formula, system, method, remark, segregation energy from its most stable site in bulk Ru (negative if bound) [eV]
interstitial F at the asymmetric 70° grain boundary (10 -6 -4 1)/(8 -6 -2 -9) in hcp Ru, "site ranked 2 of 79 from the most stable by a learned potential, 0.99 solute atoms per nm²", PBEsol, not checked against measurements, -2.81